Calculated properties

| crystal | space group | lab value | functional | result |
|---|---|---|---|---|
| manganese antimonate | P-31m | - | DFT (r2SCAN) | ρ_calc 5.99 g cm⁻³; energy relative to competing phases 42 meV/atom; cohesive energy E_c 4.47 eV/atom |
| Al5Ag5La2 | Pmmm | - | DFT (PBEsol) | ρ_calc 6.75 g cm⁻³; energy relative to competing phases -8 meV/atom; total DOS at the Fermi energy 0.34 per eV per atom |
| WSrBa2O6 | C2/m | - | r²SCAN+rVV10 | ρ_calc 6.81 g cm⁻³; energy relative to competing phases -34 meV/atom; cohesive energy E_c 6.25 eV/atom |
| NbZr5C5 | C2/m | - | DFT (r2SCAN) | ρ_calc 6.65 g cm⁻³; energy relative to competing phases 66 meV/atom; cohesive energy E_c 7.50 eV/atom; total DOS at the Fermi energy 0.29 per eV per atom |
| CoFeSi | P-3m1 | - | DFT (r2SCAN) | ρ_calc 7.42 g cm⁻³; energy relative to competing phases 38 meV/atom; cohesive energy E_c 5.03 eV/atom; total DOS at the Fermi energy 0.21 per eV per atom |
| RuTmP | P-62m | - | DFT (r2SCAN) | ρ_calc 10.22 g cm⁻³; energy relative to competing phases -13 meV/atom; total DOS at the Fermi energy 0.26 per eV per atom |
| TiLa5Rb18Sb12O36 | Cm | - | hybrid DFT (HSE06) | ρ_calc 4.64 g cm⁻³; energy relative to competing phases 34 meV/atom |
| Sr7CoTi6Ir2O24 | Cm | - | DFT (r2SCAN) | ρ_calc 6.00 g cm⁻³; energy relative to competing phases 59 meV/atom; cohesive energy E_c 6.10 eV/atom; total DOS at the Fermi energy 0.13 per eV per atom |
| rock-salt magnesium sulphide | - | density = 2.68 g/cm³ (cubic, 298 K), cohesive energy = 185 kcal/mol (298 K) | DFT (r2SCAN) | ρ_calc 2.67 g cm⁻³; energy relative to competing phases -843 meV/atom; cohesive energy E_c 4.00 eV/atom |
| cesium triiodide | Pnma | density = 4.47 g/cm³ (orthorhombic, 298 K) | r²SCAN+rVV10 | ρ_calc 4.59 g cm⁻³; energy relative to competing phases -13 meV/atom; cohesive energy E_c 2.24 eV/atom |
| AlPtNd | Pnma | - | DFT (r2SCAN) | ρ_calc 9.71 g cm⁻³; energy relative to competing phases -40 meV/atom; total DOS at the Fermi energy 0.58 per eV per atom |
| Sn2NaP2 | R-3m | - | vdW-DF3-opt2 | ρ_calc 4.46 g cm⁻³; energy relative to competing phases -22 meV/atom; total DOS at the Fermi energy 0.29 per eV per atom |
| knebelite (FeMnSiO4) | - | density = 4.249 g/cm³ (olivine, 298 K, X-ray diffraction) | r²SCAN+U | ρ_calc 4.27 g cm⁻³; energy relative to competing phases 8 meV/atom |
| double perovskite barium indium tantalate | - | - | r²SCAN+rVV10 | ρ_calc 7.79 g cm⁻³; energy relative to competing phases -78 meV/atom; cohesive energy E_c 6.28 eV/atom |
| Ga6V2Hf3 | Pmmn | - | DFT (r2SCAN) | ρ_calc 9.54 g cm⁻³; energy relative to competing phases 6 meV/atom; cohesive energy E_c 4.63 eV/atom; total DOS at the Fermi energy 0.41 per eV per atom |
| ZnHf3C2 | P63/mmc | - | r²SCAN+rVV10 | ρ_calc 11.58 g cm⁻³; energy relative to competing phases 58 meV/atom; cohesive energy E_c 7.01 eV/atom; total DOS at the Fermi energy 0.27 per eV per atom |
| cadmium polonide | F-43m | density = 7.2 g/cm³ (sphalerite) | DFT (r2SCAN) | ρ_calc 6.95 g cm⁻³; energy relative to competing phases -209 meV/atom; cohesive energy E_c 1.99 eV/atom |
| TiP-type zirconium monophosphide | - | density = 5.57 g/cm³ (β, X-ray) | DFT (r2SCAN) | ρ_calc 5.42 g cm⁻³; energy relative to competing phases -266 meV/atom; cohesive energy E_c 6.10 eV/atom; total DOS at the Fermi energy 0.31 per eV per atom |
| Hf4ScN6 | Cmcm | - | DFT (r2SCAN) | ρ_calc 10.62 g cm⁻³; energy relative to competing phases 23 meV/atom; cohesive energy E_c 7.23 eV/atom; total DOS at the Fermi energy 0.10 per eV per atom |
| Fe3Pd4 | I4/mmm | - | DFT (r2SCAN) | ρ_calc 10.14 g cm⁻³; energy relative to competing phases 7 meV/atom; cohesive energy E_c 4.48 eV/atom; total DOS at the Fermi energy 0.61 per eV per atom |
| Sn2Au5 | C2/m | - | DFT (r2SCAN) | ρ_calc 13.76 g cm⁻³; energy relative to competing phases 37 meV/atom; cohesive energy E_c 3.41 eV/atom; total DOS at the Fermi energy 0.30 per eV per atom |
| Ru5MnHf6 | Immm | - | DFT (r2SCAN) | ρ_calc 13.57 g cm⁻³; energy relative to competing phases 19 meV/atom; cohesive energy E_c 6.80 eV/atom; total DOS at the Fermi energy 0.20 per eV per atom |
| InHgAsSe | R3m | - | r²SCAN+rVV10 | ρ_calc 6.83 g cm⁻³; energy relative to competing phases 24 meV/atom; cohesive energy E_c 2.61 eV/atom; total DOS at the Fermi energy 0.00 per eV per atom |
| FeCaTeO6 | C2 | - | r²SCAN+rVV10 | ρ_calc 4.74 g cm⁻³; energy relative to competing phases -4 meV/atom; cohesive energy E_c 4.81 eV/atom |
| Eu2Ge | Pnma | - | DFT (r2SCAN) | ρ_calc 7.04 g cm⁻³; energy relative to competing phases -34 meV/atom; cohesive energy E_c 3.48 eV/atom; total DOS at the Fermi energy 0.28 per eV per atom |
| Zn9Cu2Th | I41/amd | - | DFT (r2SCAN) | ρ_calc 8.74 g cm⁻³; energy relative to competing phases -25 meV/atom; cohesive energy E_c 2.51 eV/atom; total DOS at the Fermi energy 0.19 per eV per atom |
| selenospinel Rh2CuSe4 | - | - | DFT (r2SCAN) | ρ_calc 7.11 g cm⁻³; energy relative to competing phases -40 meV/atom; cohesive energy E_c 4.04 eV/atom; total DOS at the Fermi energy 0.75 per eV per atom |
| SnMg6O8 | Fm-3m | - | DFT (r2SCAN) | ρ_calc 4.19 g cm⁻³; energy relative to competing phases 64 meV/atom; cohesive energy E_c 5.11 eV/atom |
| Pt7Sn8OsS8 | P1 | - | DFT (r2SCAN) | ρ_calc 9.81 g cm⁻³; energy relative to competing phases 62 meV/atom; cohesive energy E_c 4.62 eV/atom |
| SmRhBi | Pnma | - | DFT (r2SCAN) | ρ_calc 11.02 g cm⁻³; energy relative to competing phases 19 meV/atom; total DOS at the Fermi energy 0.56 per eV per atom |
| Ni2NbB2 | I4/mmm | - | DFT (r2SCAN) | ρ_calc 7.98 g cm⁻³; energy relative to competing phases 13 meV/atom; cohesive energy E_c 6.18 eV/atom; total DOS at the Fermi energy 0.42 per eV per atom |
| indium sulfoiodide | Pmmn | InSI (tetragonal): density = 4.11 g/cm³ (experimental density, not X-ray) | r²SCAN+rVV10 | ρ_calc 4.93 g cm⁻³; energy relative to competing phases 11 meV/atom; cohesive energy E_c 3.08 eV/atom |